## ZrSi2-type hafnium disilicide, single-crystalline, specularity parameter p = 0, average over crystal orientations
PBEsol + a Boltzmann size-effect model results
remark: not checked against measurements; its bulk resistivity comes from a calculation that missed its lab check
thin-film resistivity at 295 K (5 nm thick): 45.0 μΩ cm
thin-film resistivity at 295 K (10 nm thick): 32.8 μΩ cm
thin-film resistivity at 295 K (20 nm thick): 26.1 μΩ cm
thin-film resistivity at 295 K (50 nm thick): 21.9 μΩ cm

## electron-attachment-induced fragmentation of vapor-phase GaCl2(OSiH3) into GaCl(OSiH3)⁻ and neutral Cl
r2SCAN-D4//ωB97X-D3(BJ) results
remark: not checked against measurements
thermochemical threshold energy at 0 K: 1.24 eV

## Al2O3/SiO2 on Si(001), mean line of the regular O atoms inside the amorphous Al2O3 in a stack
PBEsol ΔSCF on HSE06 geometries results
remark: one small model of the interface; includes this model's interface dipole
core-level O 1s binding-energy shift (relative to the mean line inside the amorphous SiO2 on the channel's upper face): -0.60 eV

## acidic hydrolysis of the Si-Si bond of Si(SiH3)F2-SiH3 (Si cluster model) by H3O⁺(aq), extra explicit H2O: 3, etchant: 1 mol/L, pathway: direct, no adduct
DLPNO-CCSD(T)/CBS//B3LYP-D4 plus ωB97M-V/SMD solvation results
remark: this method missed its lab check; probably too high, as the hydronium must stay beside the bond
Gibbs energy of the reactant complex relative to the separated reactants (25 °C): 40.5 kJ/mol
Gibbs energy of the transition state relative to the separated reactants (Si-O forms, Si-Si breaks and H transfer, 25 °C): 165.4 kJ/mol
Gibbs energy of the product complex relative to the separated reactants (25 °C): -69.3 kJ/mol

## the gas-phase dissociative electron attachment e⁻ + NO → N + O⁻
PBE0-D3(BJ)//ωB97X-D3(BJ) results
remark: not checked against measurements
thermochemical threshold energy at 0 K: 5.15 eV

## unsupported (001) nanosheet comprising 3 cationic layers of orthorhombic Pca21-HfO2, polar axis [001], adsorbed species: OH⁻ (positive face) and H⁺ (negative face), 1 each per 26 Å²
one-shot HSE06 on r2SCAN+rVV10 orbitals and geometries results
remark: not checked against measurements; sensitive to the arrangement of H
change in ionisation energy from the bare film (from the bulk band edge, mean of both faces): -0.55 eV

## tetragonal P42/nmc phase of HfO2 with 12.5% Si on cation sites, the dopants filling neighbouring cation planes one after another, planes normal to the polar phase's c axis, Hf28Si4O64 supercell, cell shape and volume relaxed to zero stress
DFT-LDA results
remark: not checked against measurements; the tetragonal cell is distorted, and is tetragonal only on average
computed band gap (counting any defect levels): 4.5 eV

## dicobalt hexacarbonyl tert-butylacetylene adsorbed on 4H-SiC(0001), with one OH on each top Si atom, coverage 0.56 × 10¹⁴ cm⁻², molecular state
HSE06-D3//r2SCAN+rVV10 results
remark: not checked against measurements; an idealized termination
adsorption energy (negative if bound): -0.85 eV

## cyclo[CH2CH2CH2CHCH]* → cyclo[CH2CH2CHCHCH]* + H* on the Si-terminated (10-12) surface of NbSi2
r2SCAN+rVV10//rev-vdW-DF2 results
remark: not checked against measurements
reaction energy (each species adsorbed separately): -0.14 eV

## HCl* on Si-terminated tetragonal MoSi2(112) with O* preadsorbed at 14.5 nm⁻², supercell area of 1.24 nm²
RPBE//rev-vdW-DF2 results
remark: the same calculation in rev-vdW-DF2 missed its lab check on clean surfaces; the surface itself rearranges; the layer has a lower arrangement that the search missed; may include a further rebuilding of the surface
adsorption energy (negative if bound): 0.03 eV
change in adsorption energy from the clean surface (positive if weaker): 0.02 eV

## cleavage of the In–O bond by aqueous H2PO4⁻ in the In(OH)2(H2O)-OIn(OH)2(H2O) cluster model of In2O3, microsolvated by 3 extra waters, 1 mol/L etchant, metal binds the entering ligand first
PBE0-D3(BJ)/SMD//B3LYP-D4 results
remark: this method missed its lab check; the change with temperature is unreliable; the metal has fewer neighbors than in many solids, so may react far more easily than its film; the metal may hold too few waters; ωB97M-V's barriers on metals are below measured ones; forms with a further bridge, which can be much lower, were left out
log10 of the Eyring rate per bond in s⁻¹ (80 °C, 1 mol/L of etchant): 6.3
log10 of the Eyring rate per bond in s⁻¹ (160 °C, 1 mol/L of etchant): 7.4

## electron-attachment-induced fragmentation of vapor-phase SiCl2(NH2)2 into SiCl(NH2)2⁻ and neutral Cl
ωB97M-V//ωB97X-D3(BJ) results
remark: not checked against measurements
thermochemical threshold energy at 0 K: 3.36 eV

## gas-phase bond cleavage in GaFI2⁻ yielding GaI2 + F⁻
ωB97M-V//ωB97X-D3(BJ) results
remark: not checked against measurements
dissociation energy at 0 K: 3.75 eV

## the gas-phase reaction Mo(cyclo[CH2CHCHCHCHCHCH])(CO)2 + SiF(OH)(OSiH3)2 → MoH(cyclo[CH2CHCHCHCHCHCH])(OSiF(OSiH3)2)(CO)2, second reactant: a molecular model of a silanol beside a fluoride; surface modeled: silica
PBE0-D3(BJ)//ωB97X-D3(BJ) results
remark: not checked against measurements; a species has a lower, rearranged form
reaction enthalpy at 298 K: -75.5 kJ/mol

## the gas-phase abstraction Ru(EtCp)(dmpd) + OH → Ru(cyclo[C(CH2CH2)CHCHCHCH])(dmpd) + H2O, dmpd: 2,4-dimethylpentadienyl
ωB97M-V//ωB97X-D3(BJ) results
remark: this method missed its lab check on transition metals' reaction enthalpies
reaction enthalpy at 298 K: -19.4 kJ/mol
Gibbs energy of reaction at 100 °C and 1 bar: -20.0 kJ/mol
Gibbs energy of reaction at 200 °C and 1 bar: -20.3 kJ/mol
Gibbs energy of reaction at 300 °C and 1 bar: -20.7 kJ/mol
Gibbs energy of reaction at 400 °C and 1 bar: -21.1 kJ/mol

## reaction Ru(chd)(CO)3(g) → Ru(s) + chd(g) + 3 CO(g), chd: 1,3-cyclohexadiene
CCSD(T) with measured sublimation enthalpies results
reaction enthalpy at 298 K: 1.80 eV